DFT results

According to rev-vdW-DF2, adsorbed cyclo-CCH₂CH₂CH(O)CHCH₂CH₂CH on the (111) surface of rhodium has a shortest bond from adsorbate O to surface Rh of 1.98 Å, a shortest bond from adsorbate C to surface Rh of 2.02 Å, a shortest bond from adsorbate H to surface Rh of 1.80 Å, a O-C bond length within the adsorbate of 1.41 Å, a longest C-C bond length within the adsorbate of 1.54 Å and a C-H bond length within the adsorbate of 1.18 Å.